Q: What does DFT-r2SCAN give for Nb₄Ta₄V in I4/mmm?
A: The logarithmic volume derivative of the magnetic moment is 3.41 and the bulk modulus (K) is 179 GPa.

Q: What does DFT-r2SCAN give for Pt₂RuTa in I4/mmm?
A: The CIE 1976 lightness is 80, the CIELAB a* (+ red, − green) is 1, the CIELAB yellow-blue coordinate b* is 0.00 and the C* (CIELAB color) is 1.